First-principles data

compound, symmetry, case, theory, remark, result
Sr8Zr7VO24, P-1, (1-10) surface, r2SCAN, -, γ_surf 1.3 J/m^2
CuZnGaS3, I-42d, -, HSE06, -, calculated lowest direct bandgap 2.41 eV; bandgap calculated with spin–orbit coupling (SOC) 2.40 eV
calcium plumbate (Ca2PbO4), Pbam, -, r2SCAN+rVV10, -, conduction-band density of states effective mass 0.40 m0; valence-band DOS effective mass 2.59 m0; minimum energy separation to the next conduction band for states near the CBM 1.15 eV; electron effective mass in the lightest direction 0.35 m0; heaviest principal electron mass 0.45 m0; abs(E_c↑ − E_c↓) 0.00 eV
Ca7Cd(O2)8, P1, -, r2SCAN0, -, calculated lowest direct bandgap 6.08 eV; calculated density 3.67 g/cm3; decomposition energy (negative if stable) 63 meV per atom
Ba3H2As4O14, C2/c, -, r2SCAN, -, atomic volume 15 A^3/atom
CaAg2Al3(30-31) slab, P6/mmm, -, r2SCAN, -, γ_surf 1.1 J/m^2
YZn5, P6/mmm, -, r2SCAN, another defect is cheaper, lowest antisite pair formation energy 3.35 eV
Mg2Zn7(10-10) slab, R-3m, -, r2SCAN, -, γ_surf 0.9 J/m^2